1. Fm3̄m KBr(110) on Cmc2₁ HfGeTe₄(010): r²SCAN+rVV10 work of separation per unit area 0.159 J m⁻², smallest cross-interface atomic separation 3.29 Å, dipole potential step across the interface -0.419 eV